Calculated properties

TaVPt2Al2 (P-4m2) by optB88-vdW -> alloy formation enthalpy from the F-43m parent compounds TaPtAl and VPtAl 13.39 meV atom⁻¹, maximum zone-centre phonon frequency ω_max of the modelled cell 333.0 cm^-1